Computed values

Within r²SCAN+SOC, Zr3HfO8 (P4/mmm) (at 6 GPa) is found to have a calculated smallest direct gap of 3.986 eV. MgO was studied in GW (G0W0@LDA), where its calculated smallest direct gap equals 7.510 eV. Experiment gives it a band gap of 8.0 eV (NaCl type). Within AM05, BaPbZr₂O₆ (#107) ([100] axis strained uniaxially by -0.5%) is found to have a calculated smallest direct gap of 3.256 eV. InAlN₂ (#115) was studied in r2SCAN, where its calculated smallest direct gap equals 1.568 eV. When Al0.5In0.5N (alloy, wurtzite, P63mc) is measured, the optical gap is 2.56 eV (film, sputtered on sapphire, degenerate n-type 10^20-10^21 cm-3, Burstein-Moss shifted). Within PBE, Ba₂ZrTiO₆ (#123) ((001) biaxial strain, ε = -2.4%) is found to have a calculated smallest direct gap of 2.321 eV. Within LDA, GeSi₇ (#25) is found to have a calculated smallest direct gap of 0.608 eV. An atomically thin sheet of Sb₂Te₃ (biaxial strain ε_∥ = -2%) was studied in HSE06@PBE, where its calculated smallest direct gap equals 1.298 eV. Ba₂TiSnO₆ (#25) ((001) biaxial strain, ε = +2%) was studied in PBEsol0, where its calculated smallest direct gap equals 3.970 eV.